First-principles data

[r2SCAN] monoclinic Gd2O3 (C2/m), -3.6% biaxial strain in the (001) plane, other dimensions held: net magnetic moment μ = 2.80 Bohr magnetons per atom